First-principles data

lanthanum nickel dicarbide [Amm2] (crystal structure from r²SCAN, cell edges a, b, c in order of increasing length) was studied in r²SCAN + spin-orbit coupling, where its Fermi velocity averaged over the Fermi surface equals 3.40 ×10⁵ m/s. Li [Im-3m] (r2SCAN structure) was studied in HSE06, where its Fermi velocity averaged over the Fermi surface equals 10.4 ×10⁵ m/s. Mg2Ir5ZnB2 (magnesium iridium zinc boride) [P4/mbm] (cell and coordinates from the r²SCAN meta-GGA) was studied in PBEsol, where its Fermi velocity averaged over the Fermi surface equals 6.83 ×10⁵ m/s. intermetallic Li2AuIn [F-43m] (cell and coordinates from the r²SCAN meta-GGA) was studied in r2SCAN, where its Fermi velocity averaged over the Fermi surface equals 11.5 ×10⁵ m/s.